Relaxed structures from a DFT study of interstitial H near the interface of SiO2 on 4H-SiC(1-100)

They can include metastable forms and reference structures, such as a clean host or a free molecule. Learned potentials proposed many of the starting structures, and made any amorphous part.

A periodic cell (C80H5O69Si112, charge -1), relaxed in r2SCAN:
266
Lattice="12.3112 0 0 0 10.0772 0 -0.1149 0.7693 25.09" pbc="T T T"
Si 4.516 5.285 0.195
Si 7.603 5.263 0.201
C 1.451 7.183 0.215
C 4.581 7.187 0.186
H 3.018 10.028 0.18
Si 10.706 5.145 0.349
Si 1.451 5.293 0.301
C 10.678 7.034 0.333
C 7.63 7.073 0.358
Si 6.073 2.7 1.137
Si 3.003 2.787 1.122
C 6.053 4.576 1.051
C 9.125 4.551 1.141
Si 6.144 7.746 1.121
Si 9.113 7.738 1.148
Si 3.025 7.761 1.123
Si 9.155 2.711 1.221
Si 12.263 2.653 1.155
C 12.273 4.541 1.169
C 3.003 4.679 1.186
Si 12.226 7.755 1.154
C 3.015 9.631 1.205
C 6.132 9.649 1.197
C 12.202 9.637 1.19
C 9.165 9.653 1.192
Si 1.467 0.194 2.037
Si 4.566 0.204 2.034
C 1.499 2.089 2.028
C 4.522 2.105 2.01
Si 7.639 0.192 2.096
Si 10.689 0.184 2.096
C 7.608 2.091 2.072
C 10.715 2.084 2.075
Si 6.081 5.232 2.877
Si 9.154 5.231 2.91
Si 12.253 5.206 2.941
Si 3.016 5.255 2.948
C 3.016 7.143 2.924
C 6.077 7.125 2.932
C 12.251 7.106 2.931
C 9.187 7.123 2.952
Si 1.485 2.711 3.813
Si 4.542 2.715 3.798
Si 7.626 2.715 3.825
Si 10.715 2.71 3.831
C 1.482 4.6 3.844
C 4.554 4.603 3.812
C 7.619 4.602 3.806
C 10.703 4.597 3.821
Si 1.477 7.75 3.816
Si 7.634 7.735 3.814
Si 10.713 7.736 3.83
Si 4.558 7.756 3.814
C 1.47 9.639 3.825
C 4.559 9.647 3.824
C 7.642 9.629 3.859
C 10.712 9.627 3.86
Si 3.016 0.189 4.703
Si 6.097 0.19 4.71
Si 9.178 0.186 4.735
Si 12.252 0.189 4.722
C 3.013 2.085 4.706
C 6.086 2.086 4.695
C 9.175 2.085 4.722
C 12.255 2.086 4.715
Si 1.48 5.23 5.615
Si 4.561 5.232 5.585
Si 7.635 5.232 5.584
Si 10.714 5.23 5.594
C 1.483 7.125 5.611
C 4.559 7.127 5.603
C 7.646 7.123 5.604
C 10.725 7.121 5.616
Si 3.016 2.709 6.473
Si 6.1 2.708 6.458
Si 9.185 2.71 6.49
Si 12.252 2.711 6.484
C 3.026 4.599 6.502
C 6.096 4.596 6.47
C 9.182 4.599 6.487
C 12.245 4.6 6.504
Si 3.027 7.745 6.494
Si 6.108 7.747 6.478
Si 9.186 7.746 6.493
Si 12.255 7.746 6.504
C 3.018 9.635 6.49
C 6.107 9.636 6.49
C 9.191 9.635 6.512
C 12.257 9.634 6.505
C 4.563 2.081 7.333
C 1.471 2.083 7.367
C 7.641 2.083 7.358
C 10.727 2.092 7.403
Si 1.481 10.266 7.381
Si 4.565 10.262 7.358
Si 7.649 10.266 7.375
Si 10.729 10.269 7.4
Si 6.103 5.227 8.235
Si 3.033 5.226 8.285
Si 9.191 5.231 8.263
Si 12.244 5.229 8.283
C 3.038 7.12 8.285
C 6.126 7.12 8.255
C 9.195 7.125 8.277
C 12.256 7.122 8.296
Si 1.467 2.701 9.133
Si 4.574 2.707 9.083
Si 7.646 2.709 9.122
C 7.638 4.597 9.102
Si 4.604 7.734 9.149
C 4.578 9.618 9.131
Si 10.734 2.716 9.19
C 1.471 4.591 9.158
C 4.59 4.596 9.174
C 10.711 4.608 9.216
Si 1.494 7.746 9.162
Si 7.659 7.75 9.157
Si 10.715 7.751 9.19
C 1.482 9.633 9.166
C 7.664 9.635 9.154
C 10.741 9.641 9.187
C 3.033 2.05 9.921
C 6.093 2.071 9.963
C 9.179 2.08 10.027
Si 3.043 10.229 10.014
Si 6.113 10.264 10
C -0.032 2.102 10.122
Si -0.038 10.275 10.096
Si 9.202 10.274 10.055
Si 7.637 5.236 10.846
Si 1.471 5.238 10.923
C 1.506 7.129 10.943
C 4.654 7.114 10.941
C 7.671 7.134 10.947
Si 4.636 5.221 10.985
Si 10.709 5.259 11.021
C 10.703 7.153 11.003
Si 3.023 2.7 11.617
Si 6.058 2.677 11.713
Si 9.199 2.685 11.796
C 3.022 4.59 11.751
C 9.115 4.561 11.773
Si 3.099 7.699 11.784
Si -0.039 7.769 11.818
Si 6.165 7.801 11.844
C 3.064 9.57 11.801
C 6.129 9.675 11.771
Si -0.025 2.757 11.94
C 6.199 4.55 11.863
C -0.055 4.653 11.937
Si 9.168 7.817 11.884
C -0.025 9.631 11.9
C 9.214 9.695 11.852
C 4.507 2.09 12.585
C 7.594 2.114 12.634
C 1.605 2.049 12.667
C 10.722 2.091 12.727
Si 1.567 10.22 12.709
Si 4.583 10.277 12.656
Si 7.64 10.326 12.684
Si 10.757 10.295 12.808
O 8.699 4.941 13.147
O 3.269 6.93 13.242
O 12.239 7.114 13.323
Si 7.157 4.446 13.521
Si 2.985 5.335 13.457
O 6.381 7.497 13.476
O 8.973 7.561 13.518
Si 0.078 5.515 13.619
H 10.648 2.484 13.751
O 7.302 2.834 13.889
O 2.128 2.524 13.966
Si 3.775 2.776 14.121
H 4.62 9.825 14.062
O 1.558 5.244 14.202
O 1.757 9.714 14.241
O 7.606 9.718 14.202
O 4.013 4.405 14.319
Si 7.658 8.087 14.352
O 10.845 9.843 14.387
O 11.377 5.117 14.809
O 6.686 5.127 14.87
O 4.256 2.071 15.467
Si 1.804 8.993 15.689
O 2.826 7.726 15.783
O 7.675 7.805 15.947
Si 11.221 9.393 15.906
O 0.277 8.518 15.968
O 11.096 3.059 16.365
Si 11.367 4.658 16.358
Si 6.158 5.166 16.392
O 5.136 6.422 16.432
O 10.009 8.597 16.58
Si 4.062 7.541 16.837
O 2.323 10.087 16.781
O 11.512 0.581 16.859
Si 4.242 2.84 16.893
O 5.525 3.789 16.954
O 2.989 3.855 17.008
O 4.686 9.055 17.044
O 0.483 4.905 17.123
O 10.158 5.381 17.124
Si 8.565 8.311 17.249
O 7.467 5.253 17.286
Si 11.746 2.035 17.44
O 0.997 2.396 17.664
Si 3.654 10.153 17.724
Si 1.589 3.904 17.793
O 4.212 1.589 17.921
O 7.9 9.613 17.987
Si 8.839 5.495 18.055
O 3.421 7.118 18.264
O 8.741 7.111 18.358
O 11.087 2.281 18.887
O 8.92 4.346 19.203
O 3.33 9.594 19.208
O 1.932 4.298 19.317
O 9.825 9.819 19.544
Si 8.219 10.166 19.518
Si 3.618 8.033 19.599
O 8.027 1.738 19.786
O -0.037 8.361 19.958
O 5.14 7.872 20.065
Si 8.634 3.202 20.36
Si 11.386 2.236 20.486
O 7.281 9.28 20.526
Si 11.089 9.386 20.471
O 2.486 7.562 20.63
Si 1.314 4.412 20.809
O 11.784 0.718 20.892
O 0.563 5.851 20.896
Si 0.907 7.438 20.947
O 0.251 3.212 20.979
O 10.001 2.76 21.12
O 7.015 6.569 21.236
Si 6.349 8.055 21.156
O 7.822 4.069 21.488
O 10.395 8.58 21.629
O 2.5 4.194 21.919
Si 7.896 5.565 22.177
O 9.403 6.223 22.234
O 0.683 7.962 22.453
O 5.495 8.29 22.521
Si 9.614 7.778 22.739
O 8.148 8.412 22.919
O 2.951 8.984 23.151
Si 2.748 4.529 23.487
Si 1.405 8.801 23.621
Si 4.498 8.893 23.627
O 7.404 5.479 23.727
O 0.745 10.307 23.68
O 4.979 10.462 23.739
O 4.09 5.436 23.767
O 10.463 0.846 23.878
O 7.623 0.88 23.891
O 1.443 5.425 23.887
H 7.766 8.286 23.876
H 10.662 5.454 24.045
O 10.602 8.086 24.002
Si 11.95 1.03 24.56
Si 6.152 1.094 24.588
Si 9.049 1.194 24.615
O 2.841 3.274 24.559
O 5.929 2.708 24.76
O 12.183 2.651 24.766
O 9.068 2.82 24.817

A periodic cell (C80H5O69Si112, net moment 1 μB), relaxed in r2SCAN:
266
Lattice="12.3112 0 0 0 10.0772 0 -0.1149 0.7693 25.09" pbc="T T T"
Si 7.609 5.18 0.206
Si 4.511 5.278 0.188
C 1.455 7.179 0.207
C 4.582 7.188 0.172
H 3.015 10.031 0.176
Si 1.456 5.289 0.297
C 10.702 7.026 0.335
Si 10.718 5.134 0.351
C 7.632 7.028 0.486
Si 6.07 2.688 1.146
Si 3.002 2.785 1.116
C 9.13 4.541 1.142
C 6.054 4.568 1.052
Si 3.019 7.762 1.12
Si 6.081 7.777 1.149
Si 12.269 2.648 1.152
Si 9.16 2.694 1.226
C 12.279 4.536 1.168
C 3.008 4.678 1.183
Si 9.18 7.769 1.172
Si 12.247 7.754 1.164
C 3.015 9.63 1.199
C 12.206 9.633 1.186
C 6.129 9.656 1.19
C 9.169 9.658 1.186
Si 1.47 0.193 2.039
Si 4.556 0.208 2.039
C 1.502 2.086 2.025
C 4.521 2.104 2.01
Si 7.639 0.191 2.101
Si 10.701 0.186 2.098
C 7.61 2.086 2.072
C 10.72 2.082 2.073
Si 6.082 5.216 2.888
Si 9.159 5.216 2.921
Si 12.26 5.201 2.944
Si 3.018 5.251 2.948
C 3.021 7.14 2.917
C 6.088 7.116 2.925
C 9.188 7.114 2.945
C 12.259 7.102 2.932
Si 1.488 2.707 3.815
Si 4.543 2.711 3.804
Si 7.629 2.708 3.833
Si 10.719 2.705 3.836
C 1.486 4.597 3.842
C 4.557 4.599 3.811
C 7.622 4.597 3.807
C 10.707 4.593 3.819
Si 1.483 7.748 3.822
Si 7.639 7.737 3.823
Si 10.727 7.735 3.835
Si 4.554 7.756 3.817
C 1.473 9.637 3.822
C 4.562 9.644 3.82
C 7.645 9.625 3.855
C 10.714 9.623 3.856
Si 3.017 0.187 4.708
Si 6.098 0.188 4.716
Si 9.182 0.183 4.739
Si 12.257 0.187 4.726
C 3.016 2.082 4.705
C 6.088 2.082 4.694
C 9.178 2.081 4.72
C 12.258 2.083 4.712
Si 1.483 5.227 5.618
Si 4.564 5.227 5.59
Si 7.638 5.227 5.592
Si 10.717 5.226 5.599
C 1.488 7.122 5.609
C 4.565 7.124 5.595
C 7.649 7.119 5.599
C 10.726 7.117 5.61
Si 3.018 2.706 6.477
Si 6.102 2.705 6.464
Si 9.188 2.707 6.496
Si 12.255 2.708 6.488
C 3.029 4.596 6.5
C 6.098 4.593 6.469
C 9.185 4.596 6.486
C 12.248 4.597 6.501
Si 3.03 7.744 6.496
Si 6.111 7.746 6.482
Si 9.189 7.745 6.497
Si 12.259 7.744 6.506
C 3.022 9.633 6.488
C 6.11 9.633 6.488
C 9.193 9.633 6.51
C 12.259 9.632 6.502
C 4.566 2.079 7.332
C 1.474 2.081 7.365
C 7.643 2.081 7.357
C 10.73 2.089 7.402
Si 1.484 10.264 7.384
Si 4.567 10.26 7.362
Si 7.652 10.264 7.379
Si 10.732 10.268 7.404
Si 6.105 5.225 8.239
Si 3.036 5.224 8.289
Si 9.193 5.229 8.268
Si 12.246 5.227 8.286
C 3.042 7.118 8.281
C 6.128 7.117 8.252
C 9.197 7.122 8.275
C 12.257 7.12 8.293
Si 1.469 2.7 9.136
Si 4.576 2.705 9.087
Si 7.648 2.707 9.127
C 7.64 4.595 9.101
C 4.58 9.617 9.13
Si 10.736 2.714 9.193
C 1.473 4.589 9.156
C 4.592 4.594 9.173
C 10.713 4.606 9.215
Si 1.497 7.745 9.162
Si 4.606 7.732 9.152
Si 7.661 7.749 9.16
Si 10.717 7.75 9.192
C 1.484 9.631 9.164
C 7.666 9.633 9.153
C 10.743 9.639 9.185
C 3.035 2.048 9.92
C 6.095 2.07 9.963
C 9.181 2.078 10.027
Si 3.045 10.228 10.017
Si 6.115 10.263 10.003
C -0.03 2.101 10.121
Si -0.036 10.274 10.097
Si 9.204 10.273 10.057
Si 7.639 5.235 10.849
Si 1.473 5.237 10.924
C 1.508 7.128 10.939
C 4.655 7.113 10.939
C 7.672 7.133 10.946
Si 4.638 5.22 10.988
Si 10.711 5.258 11.023
C 10.704 7.152 11.002
Si 3.024 2.7 11.618
Si 6.059 2.676 11.716
Si 9.201 2.684 11.798
C 3.024 4.588 11.751
C 9.116 4.56 11.773
Si 3.1 7.698 11.784
Si -0.037 7.769 11.817
Si 6.166 7.8 11.844
C 3.065 9.569 11.8
C 6.13 9.673 11.771
Si -0.024 2.757 11.943
C 6.201 4.549 11.863
C -0.053 4.653 11.936
Si 9.169 7.816 11.885
C -0.025 9.631 11.897
C 9.214 9.694 11.851
C 4.508 2.088 12.585
C 7.595 2.113 12.635
C 1.606 2.049 12.666
C 10.724 2.09 12.727
Si 1.566 10.221 12.707
Si 4.584 10.276 12.658
Si 7.641 10.325 12.685
Si 10.757 10.294 12.808
O 8.7 4.941 13.146
O 3.27 6.928 13.24
O 12.244 7.116 13.32
Si 7.158 4.445 13.523
Si 2.986 5.334 13.459
O 6.38 7.494 13.475
O 8.973 7.56 13.518
Si 0.08 5.518 13.618
H 10.649 2.482 13.751
O 7.303 2.833 13.889
O 2.129 2.522 13.965
Si 3.776 2.774 14.123
H 4.619 9.822 14.063
O 1.558 5.243 14.202
O 1.748 9.713 14.237
O 7.605 9.716 14.202
O 4.014 4.403 14.319
Si 7.656 8.086 14.352
O 10.84 9.84 14.386
O 11.373 5.124 14.804
O 6.686 5.127 14.871
O 4.256 2.068 15.468
Si 1.793 8.993 15.684
O 2.819 7.729 15.773
O 7.67 7.806 15.947
Si 11.215 9.398 15.906
O 0.268 8.517 15.969
O 11.09 3.068 16.362
Si 11.362 4.667 16.353
Si 6.152 5.166 16.39
O 5.13 6.423 16.429
O 9.999 8.615 16.59
Si 4.053 7.54 16.825
O 2.313 10.09 16.773
O 11.514 0.588 16.854
Si 4.237 2.84 16.892
O 5.519 3.791 16.958
O 2.983 3.855 17.003
O 4.676 9.053 17.049
O 0.478 4.914 17.12
O 10.154 5.391 17.12
Si 8.554 8.317 17.248
O 7.457 5.258 17.29
Si 11.738 2.043 17.433
O 0.986 2.405 17.676
Si 3.642 10.157 17.716
Si 1.583 3.913 17.787
O 4.203 1.589 17.923
Si 8.834 5.505 18.046
O 7.875 9.613 17.993
O 3.403 7.113 18.251
O 8.732 7.118 18.361
O 11.066 2.282 18.879
O 8.918 4.36 19.205
O 3.307 9.595 19.2
O 1.93 4.315 19.311
O 9.805 9.823 19.542
Si 8.203 10.178 19.512
Si 3.579 8.033 19.577
O 8.015 1.749 19.792
O -0.078 8.343 19.961
O 5.096 7.868 20.074
Si 8.637 3.212 20.351
Si 11.382 2.239 20.472
O 7.267 9.293 20.541
Si 11.073 9.397 20.46
O 2.456 7.558 20.614
Si 1.308 4.409 20.799
O 11.78 0.72 20.878
O 0.541 5.84 20.907
Si 0.881 7.426 20.938
O 0.252 3.205 20.97
O 9.998 2.766 21.119
Si 6.315 8.072 21.12
O 7.04 6.618 21.241
O 7.833 4.093 21.49
O 10.365 8.635 21.647
O 2.497 4.194 21.912
Si 7.909 5.589 22.154
O 9.414 6.249 22.251
O 0.669 7.96 22.445
O 5.542 8.308 22.541
Si 9.674 7.783 22.765
O 8.227 8.469 23.014
O 2.95 8.968 23.13
Si 2.747 4.525 23.475
Si 1.4 8.796 23.606
Si 4.491 8.901 23.609
O 7.404 5.535 23.712
O 0.751 10.305 23.675
O 4.965 10.471 23.737
O 4.092 5.435 23.761
H 7.724 8.288 23.827
O 10.463 0.839 23.876
O 7.615 0.872 23.899
O 1.446 5.423 23.884
H 10.658 5.45 24.046
O 10.682 8.072 24.009
Si 11.956 1.027 24.553
Si 6.14 1.106 24.581
Si 9.05 1.197 24.605
O 2.845 3.274 24.554
O 12.182 2.648 24.762
O 5.931 2.717 24.757
O 9.061 2.821 24.813

A periodic cell (C80H5O69Si112, charge +1), relaxed in r2SCAN:
266
Lattice="12.3112 0 0 0 10.0772 0 -0.1149 0.7693 25.09" pbc="T T T"
Si 7.629 5.139 0.192
Si 4.532 5.272 0.173
C 7.753 7.058 0.241
C 1.51 7.187 0.223
C 4.621 7.194 0.157
H 3.042 10.04 0.174
Si 10.761 5.144 0.346
Si 1.49 5.294 0.308
C 10.743 7.037 0.375
Si 6.104 2.692 1.146
Si 3.035 2.785 1.119
C 9.161 4.54 1.117
C 6.081 4.577 1.051
Si 3.06 7.769 1.137
Si 6.148 7.784 1.092
Si -0.005 2.653 1.152
Si 9.194 2.693 1.224
C -0.003 4.541 1.166
C 3.042 4.68 1.181
Si 9.234 7.772 1.212
Si 12.298 7.769 1.17
C 3.053 9.635 1.195
C 12.247 9.643 1.181
C 6.175 9.66 1.162
C 9.203 9.656 1.173
Si 1.508 0.2 2.043
Si 4.595 0.21 2.031
C 1.536 2.092 2.026
C 4.559 2.105 2.002
Si 7.675 0.195 2.097
Si 10.739 0.191 2.094
C 7.643 2.089 2.067
C 10.752 2.084 2.063
Si 6.114 5.217 2.884
Si 9.184 5.212 2.918
Si 12.288 5.205 2.946
Si 3.05 5.253 2.949
C 3.058 7.142 2.916
C 6.15 7.118 2.863
C 9.202 7.11 2.943
C 12.289 7.106 2.927
Si 1.518 2.71 3.817
Si 4.575 2.713 3.803
Si 7.657 2.707 3.834
Si 10.747 2.706 3.834
C 1.515 4.6 3.837
C 4.589 4.603 3.804
C 7.649 4.596 3.799
C 10.732 4.595 3.81
Si 7.666 7.741 3.823
Si 10.754 7.737 3.834
Si 1.515 7.752 3.824
Si 4.6 7.758 3.795
C 1.504 9.639 3.818
C 4.599 9.645 3.805
C 7.673 9.627 3.846
C 10.741 9.624 3.847
Si 3.05 0.189 4.704
Si 6.128 0.191 4.714
Si 9.21 0.185 4.737
Si 12.285 0.188 4.725
C 3.047 2.084 4.698
C 6.117 2.084 4.69
C 9.206 2.083 4.715
C 12.286 2.086 4.707
Si 1.507 5.229 5.617
Si 4.589 5.229 5.588
Si 7.661 5.228 5.591
Si 10.738 5.228 5.598
C 1.512 7.124 5.602
C 4.598 7.126 5.573
C 7.669 7.12 5.59
C 10.747 7.119 5.602
Si 3.043 2.708 6.476
Si 6.125 2.707 6.465
Si 9.211 2.708 6.496
Si 12.277 2.71 6.487
C 3.053 4.599 6.493
C 6.121 4.595 6.464
C 9.206 4.598 6.48
C 12.269 4.599 6.495
Si -0.03 7.746 6.503
Si 3.057 7.745 6.486
Si 6.133 7.748 6.479
Si 9.21 7.747 6.493
C -0.03 9.633 6.496
C 3.047 9.634 6.479
C 6.132 9.635 6.481
C 9.215 9.634 6.503
C 4.588 2.08 7.329
C 1.497 2.083 7.359
C 7.665 2.083 7.355
C 10.751 2.091 7.397
Si 1.507 10.265 7.38
Si 4.589 10.262 7.36
Si 7.672 10.266 7.376
Si 10.752 10.269 7.4
Si 6.122 5.227 8.239
C 6.143 7.119 8.245
Si 3.053 5.225 8.286
Si 9.208 5.231 8.267
Si 12.261 5.229 8.285
C -0.038 7.122 8.286
C 3.06 7.12 8.269
C 9.211 7.124 8.267
Si 1.487 2.701 9.134
Si 4.592 2.707 9.087
Si 7.663 2.71 9.128
C 7.656 4.597 9.099
Si 4.62 7.734 9.147
C 4.596 9.618 9.124
C 7.68 9.636 9.146
Si 10.751 2.716 9.192
C 1.489 4.591 9.152
C 4.607 4.596 9.169
C 10.727 4.608 9.212
Si 1.513 7.746 9.158
Si 7.675 7.751 9.154
Si 10.731 7.751 9.187
C 1.501 9.632 9.157
C 10.756 9.64 9.178
C 3.052 2.05 9.919
C 6.109 2.072 9.963
C 9.196 2.082 10.025
Si 3.06 10.229 10.014
Si 6.128 10.266 10
C -0.016 2.101 10.113
Si -0.024 10.274 10.09
Si 9.216 10.276 10.052
Si 7.646 5.237 10.849
Si 1.483 5.238 10.923
C 1.517 7.128 10.935
C 4.661 7.114 10.932
C 7.68 7.135 10.937
Si 4.646 5.221 10.987
Si 10.718 5.26 11.023
C 10.712 7.153 10.994
Si 3.034 2.7 11.619
Si 6.066 2.677 11.72
Si 9.208 2.688 11.8
C 3.032 4.59 11.752
C 9.121 4.564 11.778
Si 3.108 7.699 11.782
Si -0.031 7.767 11.814
Si 6.172 7.802 11.831
C 3.073 9.57 11.798
C 6.137 9.676 11.767
C 9.22 9.695 11.842
Si -0.016 2.756 11.934
C 6.206 4.551 11.861
C -0.046 4.652 11.931
Si 9.176 7.818 11.877
C -0.02 9.629 11.887
C 4.514 2.091 12.598
C 7.602 2.117 12.637
C 1.61 2.049 12.657
C 10.733 2.089 12.722
Si 1.568 10.221 12.695
Si 4.591 10.277 12.659
Si 7.647 10.329 12.68
Si 10.76 10.294 12.796
O 8.697 4.945 13.151
O 3.277 6.93 13.241
O 12.238 7.109 13.318
Si 7.154 4.449 13.525
Si 2.986 5.337 13.46
O 6.379 7.488 13.459
O 8.974 7.559 13.509
Si 0.078 5.511 13.617
H 10.663 2.48 13.747
O 7.306 2.836 13.891
O 2.119 2.522 13.958
Si 3.763 2.775 14.133
H 4.625 9.818 14.064
O 1.558 5.248 14.203
O 1.725 9.702 14.224
O 7.607 9.713 14.194
O 4.002 4.404 14.335
Si 7.652 8.083 14.331
O 10.82 9.83 14.37
O 11.37 5.095 14.8
O 6.649 5.126 14.868
O 4.192 2.078 15.502
Si 1.754 8.998 15.673
O 2.783 7.736 15.785
O 7.643 7.795 15.925
Si 11.181 9.412 15.896
O 0.229 8.523 15.976
Si 11.325 4.691 16.362
Si 6.105 5.165 16.383
O 11.006 3.104 16.455
O 5.082 6.422 16.462
O 9.947 8.672 16.606
O 11.498 0.616 16.816
O 2.274 10.109 16.751
Si 4.188 2.849 16.925
Si 3.998 7.535 16.851
O 5.479 3.792 16.967
O 2.947 3.871 17.103
O 0.439 4.94 17.132
O 10.118 5.465 17.093
O 4.624 9.04 17.115
Si 8.494 8.344 17.224
O 7.412 5.268 17.284
Si 11.686 2.042 17.468
O 0.923 2.431 17.721
Si 3.578 10.167 17.721
Si 1.519 3.937 17.833
O 7.749 9.636 17.933
O 4.165 1.586 17.95
Si 8.793 5.543 18.013
O 3.316 7.102 18.268
O 8.66 7.152 18.352
O 11.015 2.161 18.932
O 8.891 4.382 19.168
O 3.166 9.613 19.196
O 1.778 4.352 19.375
Si 7.999 10.217 19.45
Si 3.29 8.044 19.581
O 9.571 9.807 19.587
O 7.867 1.79 19.752
Si 8.547 3.241 20.295
O 4.712 7.833 20.332
O 2.018 7.624 20.45
O 11.639 8.141 20.356
O 6.999 9.318 20.443
Si 11.265 2.171 20.53
Si 10.652 9.391 20.702
Si 1.188 4.342 20.874
O 0.181 3.084 21.032
O 11.519 10.719 21.034
O 9.877 2.778 21.104
O 0.358 5.734 21.088
Si 0.568 7.339 21.075
Si 6.108 8.086 21.055
O 6.919 6.687 21.234
O 7.743 4.157 21.423
O 2.431 4.151 21.934
O 9.628 8.989 21.903
Si 7.769 5.614 22.133
O 9.22 6.404 22.311
O 0.59 7.917 22.579
O 5.697 8.392 22.639
Si 9.412 7.859 22.979
O 2.977 8.912 23.066
H 7.04 8.344 23.345
Si 2.745 4.512 23.479
Si 1.432 8.79 23.629
Si 4.488 8.939 23.639
O 4.098 5.431 23.744
O 7.302 5.504 23.696
O 0.807 10.31 23.68
O 4.959 10.508 23.743
O 7.928 8.236 23.849
O 7.65 0.869 23.864
O 10.509 0.87 23.882
O 1.463 5.43 23.897
H 10.701 5.524 24.016
O 10.552 8.157 24.053
Si 12.006 1.043 24.554
Si 6.174 1.129 24.565
Si 9.085 1.208 24.597
O 2.87 3.268 24.558
O 5.978 2.736 24.744
O -0.082 2.663 24.756
O 9.073 2.828 24.804
